Compound & System & Theory & Remark & log10 of the forward reaction rate per site in s⁻¹ at unit coverages and 200 °C & log10 of the forward reaction rate per site in s⁻¹ at unit coverages and 300 °C & log10 of the forward reaction rate per site in s⁻¹ at unit coverages and 400 °C \\
\hline
Ru(acac)3* + O* → Ru(CH$_3$C(O)CHC(CH$_2$)O)(acac)2* + OH* on Ru(0001) & acac: acetylacetonate & harmonic transition-state theory on RPBE//rev-vdW-DF2 & an adsorbed state has a lower form, perhaps behind a barrier; the barrier may be too low, as DFT didn't follow the whole path & 1.8 & 3.6 & 5.0 \\